## NaBeP (sodium beryllium phosphide) (No. 187)
LAK results
magnetic moment: 0.0 Bohr magnetons per atom

## intermetallic Sc<sub>2</sub>RhSn<sub>6</sub> (No. 65)
DFT (r2SCAN) results
atomic volume: 23 Å3/atom